Simulation summary

Formula; Symmetry; Case; Functional; Remark; Result
Hf–N bond cleavage in Hf(OH)3-NHHf(OH)3 (a cluster model of an oxidized hafnium nitride surface) by HF2⁻ in aqueous solution; -; 3 additional explicit H₂O, etchant at 1 mol L⁻¹, path starting with binding of the new group at the metal center; r²SCAN-D4/SMD//B3LYP-D4; "this method missed its lab check; includes the metal's uptake of water; the metal may hold too few waters; forms with a further bridge, which can be much lower, were left out"; "free energy of the pre-reaction complex with respect to the isolated reactants at 25 °C -151.7 kJ mol⁻¹; ΔG‡(TS1) vs. separated reactants (Hf–F formation, 25 °C) -135.1 kJ mol⁻¹; Gibbs free energy of the intermediate (bond intact, new non-water ligand on the metal) relative to the separated reactants at 25 °C -197.2 kJ mol⁻¹; ΔG of TS2 vs. separated reactants (Hf–N cleavage, 25 °C) -147.6 kJ mol⁻¹; relative Gibbs energy of the post-reaction complex (25 °C, separated reactants as zero) -262.3 kJ mol⁻¹"
N2 interstitial in melt-quenched amorphous InGaZnO4 (quench rate: 3 K/ps); -; E_C − E_F = 0 eV, reference: N2(g); HSE06; "a learned potential made the glass; not checked against measurements; without dispersion"; standard deviation among sites neighboring voids of the formation energy of the defect with charge 0 0.25 eV
pristine (100) surface of TiN; -; "reaction BuCN → C5H8N* + H* (by C-H scission, on the surface's metal atoms; BuCN = pentanenitrile), 1.16 nm² surface unit cell"; optB88-vdW//r²SCAN+rVV10; r2SCAN+rVV10 missed its lab check on barriers; "activation barrier from the adsorbed state 1.43 eV; energy of the transition state with respect to the separated reactants 0.38 eV"
(10-14) surface of NiCl2; -; reaction Ni* + 2 Cl* + 2 HBr(g) → Ni vacancy + NiBr2(g) + 2 HCl(g) at a top Ni atom (originally bonded to 5 Cl), surface unit cell of 1.44 nm²; RPBE//r²SCAN+rVV10; r2SCAN+rVV10 missed its lab check on which materials etch; ΔE_overall per atom removed 1.05 eV
cation-codoped polar orthorhombic HfO2 containing La (6.25% of cation sites) and Nb (6.25% of cation sites); -; no applied stress, random alloy modelled by one Hf28La2Nb2O64 SQS, single-domain, axis convention: 1 the longest axis, 3 parallel to P on the fluorite-referenced branch; LDA; not checked against measurements; "elastic constant C11 393 GPa; elastic constant C22 402 GPa; elastic constant C33 375 GPa; elastic constant C23 141 GPa; elastic constant C13 128 GPa; elastic constant C12 164 GPa"
AlAs; F-43m; Tl substituting for Al at the (110) antiphase boundary, after shear displacement parallel to the boundary plane, starting from the ideal structure, defect charge q = 0; PBEsol on r²SCAN geometries; "not checked against measurements; the reference site may not be converged"; ΔE_seg (site adjacent to the fault plane, nearest position, negative = segregation favored) -0.559 eV
gas-phase reaction Mo(PF3)5⁻ → Mo(PF3)4⁻ + PF3; -; -; ωB97M-V//ωB97X-D3(BJ); not checked against measurements; 0 K dissociation energy 2.02 eV
(100) face of bare copper; -; ordered monolayer of the sulfonic acid C12H26O3S (R-SO3H → RSO3* + ½ H2, R = dodecyl), packing density 5.26 molecules/nm², 2 per supercell; rev-vdW-DF2; "this kind of calculation missed its lab check; such tilts were far too large"; avg. tail tilt vs. surface normal 27.5 °
reaction AlCpCl* → AlCl* + (Cp)* on Al-terminated γ-TiAl(110); -; -; harmonic transition-state theory on RPBE//rev-vdW-DF2; the saddle has no imaginary mode on a rigid slab; "log10(k_1/s⁻¹), forward step, T = 200 °C 8.3; log10(k_1/s⁻¹), forward step, T = 300 °C 9.1; log10(k_1/s⁻¹), forward step, T = 400 °C 9.6; log10 of the reverse reaction rate per site in s⁻¹ at unit coverages and 300 °C 9.6"
gaseous ZnMe(SMe2); -; name: (dimethyl sulfide)(methyl)zinc; ωB97M-V//ωB97X-D3(BJ); not checked against measurements; adiabatic EA with the anion optimized to a complex of weakly interacting fragments 0.85 eV
AlN(10-10), with one NH2 on each top Al and one H on each top N; -; "band of the C-H stretch of CH3 bonded to N (the 2nd highest in wavenumber of 3 such; 2 modes per cell) at the reacting site after the step N-H* + Hf(NEtMe)4 → N-Hf(NEtMe)3* + HNEtMe, 0.9 nm² cell"; r²SCAN+rVV10; the product may have lower forms; average length of the bonds undergoing the stretching vibration 1.101 angstrom
wurtzite GaN with Ca on 12.5% of the cation sites and Hf on 12.5% of the cation sites; -; stress-free, one quasi-random Ga36Ca6Hf6N48 cell, single domain; PBEsol; not checked against measurements; "elastic constant C11 257 GPa; elastic constant C12 125 GPa; elastic constant C13 106 GPa; elastic constant C33 237 GPa; elastic constant C44 69 GPa"
•Ga≡N3 defect near the Al2O3/Al0.25Ga0.75N(0001) interface; -; Al2O3/Ga-polar Al0.25Ga0.75N(0001) interface 1, 0.8 Å away on the Al0.25Ga0.75N side, E_F = E_V(Al0.25Ga0.75N), relative to H2 molecules; HSE06; "one site in one model; not checked against measurements"; "defect formation energy with the hydrogen-passivated site as the starting structure, charge +1 -2.04 eV; defect formation energy with the hydrogen-passivated site as the starting structure, charge 0 0.96 eV; defect formation energy with the hydrogen-passivated site as the starting structure, charge -1 4.38 eV"
Hf(NMe2)4 adsorbed on bare InP(110); -; molecular adsorption, coverage 0.68 nm⁻²; r²SCAN+rVV10; -; "sum of the net atomic Bader charges over the adsorbate 0.13 e; shift in the local vacuum level above the surface upon adsorption -0.98 eV"
beta-SiC; -; Ti(Si), neutral charge state, defect density 1×10²⁰ cm⁻³; HSE06 (partly with r²SCAN force constants) + T-matrix and Boltzmann transport; "the same calculation in r2SCAN missed its lab check; may not be converged in the phonon mesh; from a small supercell, whose images affect the defect strongly"; "κ_lat at 300 K with the defects modeled as pure mass disorder 385 W/(m·K); κ_L (300 K, defect IFC perturbation only) 355 W/(m·K)"
the gas-phase dissociation SiH2(OtBu) → SiH2 + OtBu; -; -; r²SCAN-D4//ωB97X-D3(BJ); not checked against measurements; bond strength (BDE, 0 K) 3.91 eV
gas-phase reaction InH2(iBu) → InH2 + iBu; -; -; a collision-limit estimate on ωB97M-V//PBE0-D3(BJ); not checked against measurements; "upper limit of log10 k∞ (k∞ in s⁻¹) at 200 °C -9.5; upper limit of log10 k∞ (k∞ in s⁻¹) at 300 °C -4.6; upper limit of log10 k∞ (k∞ in s⁻¹) at 400 °C -1.1"
water-induced Si–Ge bond scission in aqueous Si(GeH3)2F-GeH3 (a molecular model of SiGe); -; model with 3 extra explicit waters, reacting associatively in pure water; ωB97M-V/C-PCM//B3LYP-D4; this method missed its lab check; "free energy of the pre-reaction complex with respect to the isolated reactants at 25 °C 22.2 kJ mol⁻¹; relative Gibbs free energy of TS1 (Si-O bond forming and 2 H transfers, 25 °C, separated reactants set to zero) 76.8 kJ mol⁻¹; G(first intermediate, adduct) − G(separated reactants) at 25 °C 77.0 kJ mol⁻¹; ΔG of TS2 vs. separated reactants (Si–Ge cleavage, 25 °C) 94.2 kJ mol⁻¹; relative free energy of the bond-cleaved second intermediate bearing a new group on its center (25 °C, sum of isolated reactants set to zero) 78.3 kJ mol⁻¹; Gibbs free energy change at 25 °C from the separated reactants to the third transition state (2 H transfers) 77.4 kJ mol⁻¹"
isolated neutral Ar–Bi atom pair; -; lowest potential curve found, separated-atom asymptote set to zero; scalar-relativistic CCSD(T); not checked against measurements; potential energy of interaction with the atoms 0.9 Å apart 291.1 eV
Al on In's site with added H near the interface of amorphous Al2O3 on bixbyite In2O3(001); -; 6.6 Å into the bixbyite In2O3 from interface 1; HSE06; "one site in one model; its depth differs with its charge"; net spin polarization N↑ − N↓ in charge state +3 0.00 Bohr magnetons
near-interfacial V_O in a stack of nitrided SiO2 on the polar basal planes of 4H-SiC; -; 5.4 Å into the amorphous SiO2 from interface 2, the C face, (000-1), of 4H-SiC against nitrided SiO2, at a site bonded to 2 Si, Fermi level at the VBM of 4H-SiC, against O2 molecules; HISS; "one site in one model; a lower state of another sort isn't counted; not converged with the cell's size; not checked against measurements"; ΔE_f, charge state +2 4.07 eV
the aqueous cleavage of the Si-O bond of Si(OH)3-OCH3 (a cluster model of deposited SiO2) by HF; -; 3 further explicit waters, etchant at 1 mol/L, associative path; ωB97M-V/SMD//B3LYP-D4; this method missed its lab check; "electronic energy ΔE of the prereaction complex referenced to the free reactants -39.1 kJ mol⁻¹; electronic energy of the first saddle point (Si–F bond formation) measured from the separated reactants -3.8 kJ mol⁻¹; electronic energy of adduct IM1 with respect to the separated reactants -32.0 kJ mol⁻¹; electronic energy of TS2 (2 H transfers) relative to the separated reactants -23.9 kJ mol⁻¹; electronic energy of the addition intermediate Int2 relative to the separated-reactant asymptote -54.3 kJ mol⁻¹; electronic energy of the third saddle point (Si-O breaking) relative to the separated-reactant limit -47.2 kJ mol⁻¹"
NiAl; Pm-3m; Cu on Al's site at the antiphase boundary on (112), with a shift of 1/2[11-1]; RPBE on r²SCAN geometries; not checked against measurements; ΔE_seg (site adjacent to the fault plane, nearest position, negative = segregation favored) -0.368 eV
oxidative attack of H2O2 on the Ga–As bond of the Ga(OH)2(H2O)–AsH2 cluster model of GaAs in water; -; reactants plus 3 explicit H2O, etchant conc. 1 M, multistep oxidative route; LC-ωPBE-D3(BJ)/SMD//B3LYP-D4; "this method missed its lab check; the change with temperature is unreliable; B3LYP-D4 and ωB97M-V disagree, so the saddle may be misplaced; the metal has fewer neighbors than in many solids, so may react far more easily than its film; the metal may hold too few waters; ωB97M-V's barriers on metals are below measured ones"; log₁₀(k_TST/s⁻¹) per bond (80 °C, [etchant] = 1 M) -8.4
one B atom on free-standing pristine hexagonal bilayer SiO2; -; -; transition-state theory on HSE06-D3(BJ) on r²SCAN+rVV10 geometries; "not checked against measurements; rough, by a factor of ten or more; no tunnelling"; "common logarithm of the rate per second of passage over the barrier through the sheet, from where it lands, at 25 °C 8.5; common logarithm of the rate per second of passage over the barrier through the sheet, from where it lands, at 400 °C 10.6"
EtOH adsorbed on fluorinated α-Al2O3(0001), with 15.3 bridging F per nm²; -; molecular adsorption, coverage 0.73 nm⁻²; RPA+rSE@PBEsol//r²SCAN+rVV10; not checked against measurements; adsorbate binding energy E_b (more negative = stronger binding) -0.25 eV
parallel bilayer of Bi2Se3 on InSe in AbbA BcAbC stacking; -; bottom-up stacking notation, uppercase anions, strained into a commensurate 1×1 cell; optB86b-vdW; not checked against measurements; "electrostatic potential of the top vacuum region relative to the bottom one -16.1 mV; rigid-layer shear (C) mode frequency 12.1 cm-1; interlayer breathing mode frequency in the rigid-layer approximation 21.5 cm-1"
an extra Ti atom in amorphous Ta4N; -; relaxed from the largest voids, mean over sites; r2SCAN; a learned potential made the glass; "Q_B(Ti) at the TS of the lowest-E_a hop 1.04 e; volume of the Bader basin of Ti at the easiest hop's saddle 11.2 Å3; μ(Ti) at the saddle point, lowest-barrier hop 0.0 Bohr magnetons; shortest interatomic distance to Ti at the saddle point of the minimum-barrier jump 2.15 angstrom"
bixbyite In2O3; Ia-3; C on O's site next to a vacancy of O, charge 0; r2SCAN; such values missed their lab check; "initial-state shift in O 1s core-electron binding energy (ΔCEBE) from its perfect-crystal value, for a single atom 3.9 Å from the defect center 0.66 eV; initial-state shift in O 1s core-electron binding energy (ΔCEBE) from its perfect-crystal value, for a single atom 4.3 Å from the defect center -0.23 eV; initial-state shift in O 1s core-electron binding energy (ΔCEBE) from its perfect-crystal value, for a single atom 4.4 Å from the defect center 0.29 eV"
Y-substituted wurtzite AlN (8.33% cation-site substitution); -; (0001) film, +3% biaxial strain, one Al44Y4N48 SQS; r²SCAN+rVV10; not checked against measurements; "a-axis lattice constant 3.261 angstrom; unit-cell edge c 4.908 angstrom"
a 5-layer stack of GaSe in AbbA CaaC AbbA CaaC AbbA stacking; -; sites lettered from the bottom, anions in capitals; HSE06 on r²SCAN+rVV10 geometries; not checked against measurements; calculated E_gap 2.04 eV
gas-phase reaction PMe2Ph → PMe2 + Ph; -; -; a collision-limit estimate on ωB97M-V//PBE0-D3(BJ); not checked against measurements; "upper limit of log10 k∞ (k∞ in s⁻¹) at 200 °C -20.0; upper limit of log10 k∞ (k∞ in s⁻¹) at 300 °C -13.1; upper limit of log10 k∞ (k∞ in s⁻¹) at 400 °C -8.3"